{"compound": "Ag3Mg2SnS6", "space_group": "C2/m", "method": "r2SCAN meta-GGA", "real part of the dielectric constant at a wavelength of 633 nm": 6.9, "absorptive part ε_2 of the complex permittivity for 633 nm light": 2.1}
{"compound": "Mg2NbIn4", "space_group": "I4/mmm", "method": "r2SCAN meta-GGA", "real part of the dielectric constant at a wavelength of 633 nm": 8.5, "absorptive part ε_2 of the complex permittivity for 633 nm light": 18}
{"compound": "Ba4SrAl5Sn", "space_group": "P-6m2", "method": "r2SCAN meta-GGA", "real part of the dielectric constant at a wavelength of 633 nm": 1.4, "absorptive part ε_2 of the complex permittivity for 633 nm light": 20}
{"compound": "YSc3Fe", "space_group": "Pm-3m", "method": "r2SCAN meta-GGA", "real part of the dielectric constant at a wavelength of 633 nm": 2.9, "absorptive part ε_2 of the complex permittivity for 633 nm light": 18}
{"compound": "CuZnAl", "space_group": "Pnma", "method": "r2SCAN meta-GGA", "real part of the dielectric constant at a wavelength of 633 nm": -13, "absorptive part ε_2 of the complex permittivity for 633 nm light": 17}
{"compound": "Ti3NiZn2", "space_group": "P4/mmm", "method": "r2SCAN meta-GGA", "real part of the dielectric constant at a wavelength of 633 nm": 1.7, "absorptive part ε_2 of the complex permittivity for 633 nm light": 20}
{"compound": "Cr3Mn", "space_group": "Immm", "method": "r2SCAN meta-GGA", "real part of the dielectric constant at a wavelength of 633 nm": 7.1, "absorptive part ε_2 of the complex permittivity for 633 nm light": 14}
{"compound": "Mg3AuBi", "space_group": "P21/m", "method": "r2SCAN meta-GGA", "real part of the dielectric constant at a wavelength of 633 nm": 1.6, "absorptive part ε_2 of the complex permittivity for 633 nm light": 25}
{"compound": "Ba2GaAl4Si3", "space_group": "P-4m2", "method": "r2SCAN meta-GGA", "real part of the dielectric constant at a wavelength of 633 nm": 5.8, "absorptive part ε_2 of the complex permittivity for 633 nm light": 20}
{"compound": "Fe2ZrAl", "space_group": "Fm-3m", "method": "r2SCAN meta-GGA", "real part of the dielectric constant at a wavelength of 633 nm": 3.2, "absorptive part ε_2 of the complex permittivity for 633 nm light": 16}
{"compound": "MgRhPtIn", "space_group": "F-43m", "method": "r2SCAN meta-GGA", "real part of the dielectric constant at a wavelength of 633 nm": -3.8, "absorptive part ε_2 of the complex permittivity for 633 nm light": 13}
{"compound": "Zr2TaZn6", "space_group": "P6/mmm", "method": "r2SCAN meta-GGA", "real part of the dielectric constant at a wavelength of 633 nm": 0.78, "absorptive part ε_2 of the complex permittivity for 633 nm light": 19}
{"compound": "AcAg2Ge2", "space_group": "I4/mmm", "method": "r2SCAN meta-GGA", "real part of the dielectric constant at a wavelength of 633 nm": 1.1, "absorptive part ε_2 of the complex permittivity for 633 nm light": 12}
{"compound": "La2CuZnAs2O2", "space_group": "P-4m2", "method": "r2SCAN meta-GGA", "real part of the dielectric constant at a wavelength of 633 nm": 7.2, "absorptive part ε_2 of the complex permittivity for 633 nm light": 0.83}
{"compound": "Mg3Cu4Ga2", "space_group": "C2/m", "method": "r2SCAN meta-GGA", "real part of the dielectric constant at a wavelength of 633 nm": -19, "absorptive part ε_2 of the complex permittivity for 633 nm light": 14}
{"compound": "TaNbGaC", "space_group": "P63mc", "method": "r2SCAN meta-GGA", "real part of the dielectric constant at a wavelength of 633 nm": 7.5, "absorptive part ε_2 of the complex permittivity for 633 nm light": 16}
{"compound": "La2Zn2Al3", "space_group": "C2/m", "method": "r2SCAN meta-GGA", "real part of the dielectric constant at a wavelength of 633 nm": -0.19, "absorptive part ε_2 of the complex permittivity for 633 nm light": 28}
{"compound": "Ca2Co2Rh2IrB4", "space_group": "Fmmm", "method": "r2SCAN meta-GGA", "real part of the dielectric constant at a wavelength of 633 nm": 0.99, "absorptive part ε_2 of the complex permittivity for 633 nm light": 14}
{"compound": "SrMgGa3", "space_group": "I-4m2", "method": "r2SCAN meta-GGA", "real part of the dielectric constant at a wavelength of 633 nm": 3.3, "absorptive part ε_2 of the complex permittivity for 633 nm light": 28}
{"compound": "Ag2TaSe4", "space_group": "P-42m", "method": "r2SCAN+rVV10", "real part of the dielectric constant at a wavelength of 633 nm": 5.4, "absorptive part ε_2 of the complex permittivity for 633 nm light": 1.0}
{"compound": "Sc3AuAl3Ge2", "space_group": "P-62m", "method": "r2SCAN meta-GGA", "real part of the dielectric constant at a wavelength of 633 nm": 7.5, "absorptive part ε_2 of the complex permittivity for 633 nm light": 20}
{"compound": "YbPtAl", "space_group": "Pnma", "method": "r2SCAN meta-GGA", "real part of the dielectric constant at a wavelength of 633 nm": -6.4, "absorptive part ε_2 of the complex permittivity for 633 nm light": 14}
{"compound": "Pd2Cu5Au2", "space_group": "C2/m", "method": "r2SCAN meta-GGA", "real part of the dielectric constant at a wavelength of 633 nm": -10, "absorptive part ε_2 of the complex permittivity for 633 nm light": 15}
{"compound": "PtTi3Se6", "space_group": "R-3", "method": "r2SCAN meta-GGA", "real part of the dielectric constant at a wavelength of 633 nm": 2.0, "absorptive part ε_2 of the complex permittivity for 633 nm light": 13}